DFT results

CHfNW (#156), substitutional B impurity at the C site (B_C), site fraction 1/9 | DFT-r2SCAN | substitution energy: 1.12 eV
(10-10) Ni2Pd surface (#164), 6.9 Å thick film | DFT-PBE | work function: 4.83 eV
(11-20) AlAsInP surface (#160), 12.4 Å thick film | DFT-PBEsol | ionization potential: 5.14 eV
hafnium titanate (#12) | DFT-PBE | calculated band gap: 3.22 eV [experiment: HfTiO4 (orthorhombic, Pbcn): optical gap = 3.42 eV (film, annealed, indirect allowed transition, XPS Hf:Ti 0.38:0.62, optical absorption)]
MgHg2 (I4/mmm), (101) surface, 10.5 Å film | DFT-PBEsol (remark: doubtful) | density of states within about 0.2 eV of the Fermi level: 0.365 states/eV per atom
Al2InO6Sc (#146), neutral vacant In site (Va_In), 40 atoms per supercell | DFT-PBE | net spin moment of the cell: 2.998 μB | largest spin moment on one atom: 0.439 μB
Ge11Sn5 (#6) | DFT-PBEsol | energy of formation: 0.07 eV per atom
Mg3S5SeZn3 (#156), neutral vacant Zn site (Va_Zn) (next to 4 S), 36-atom supercell, referenced to the pure elements | DFT-r2SCAN | defect formation energy: 4.66 eV
Hf2S2Se4Sn (#8) | r²SCAN+D3(BJ) | energy of formation: -1.23 eV per atom
(110) AlPdScZn surface (#216), 11.3 Å thick film | DFT-PBE | mean distance to the nearest neighbour: 2.678 Å | distance between the film's outermost nuclei: 9.838 Å | shortest distance between two atoms: 2.614 Å
CoFe2, (010) thin film, approximately 8 Å thick, {110} in cubic notation, with copper replacing the outermost iron | DFT-PBEsol | mean distance to the nearest neighbour: 2.378 Å | height between the outermost atoms: 6.027 Å | distance from a replaced site to the nearest atom of the rest of the film: 2.429 Å
Co2LiNaO4 (#12) | PET-OMat-S (machine-learned potential) | bulk modulus: 137 GPa